DFT results

CCHCHCC* dissociation into CHCC* and CHC* on Mo(110); rev-vdW-DF2 (remark: not checked against measurements); reaction energy (each species adsorbed separately) -0.28 eV
dissociation of adsorbed CH<sub>2</sub>C(O)NC into adsorbed CHC(O)NC and H on Ru(10-15); optB88-vdW//rev-vdW-DF2 (remark: not checked against measurements); reaction energy (each species adsorbed separately) 0.34 eV